Computed values

- tetragonal AuNiCsF6 (I-4m2): r²SCAN+U site magnetic moment (max.) 1.64 Bohr magnetons, magnetisation μ0M 0.00 T, magnetic energy difference ΔE = E_other − EFM (lowest-energy other order) -25.5 meV per magnetic atom
- triclinic Sr4Cs2I9 (P-1): HSE06 hybrid DFT calculated minimum direct energy gap 0.82 eV, calculated SOC-corrected band gap 0.77 eV
- rhombohedral NbFeCa2O6 (R3): r²SCAN+U net magnetic moment μ 0.0 μB per atom
- monoclinic Ga2Sr3P4 (C2/c): HSE06 hybrid DFT E_f -1.0 eV per atom
- monoclinic VMn2F6 (C2/m): r²SCAN+U site magnetic moment (max.) 4.28 Bohr magnetons, magnetisation μ0M 0.00 T, magnetic energy difference ΔE = E_other − EFM (lowest-energy other order) -10 meV per magnetic atom
- Rb2AlHF4 (P4/mmm): r2SCAN meta-GGA density ρ 3.22 g/cc, energy relative to the most stable decomposition products 21 meV/atom, crystal binding energy relative to isolated atoms 4.23 eV per atom
- tetragonal GaCoPt2 (I4/mmm): r2SCAN meta-GGA site magnetic moment (max.) 2.04 Bohr magnetons, magnetisation μ0M 0.46 T, absolute value of the spin polarization at EF 6 %, magnetic energy difference ΔE = E_other − EFM (lowest-energy other order) 95 meV per magnetic atom
- monoclinic Be3MgSi4N8 (P2_1): DFT (PBEsol) net magnetic moment μ 0.0 μB per atom